Formula	Symmetry	Case	Functional	Result
MnFeB2	Amm2	+3% (001) biaxial strain	DFT (PBEsol)	softest optical mode frequency at q = 0 (negative if unstable) 236.8 cm⁻¹
Ba4P2IBr	P2/m	-	hybrid DFT (HSE06)	theoretical bandgap energy 1.9 eV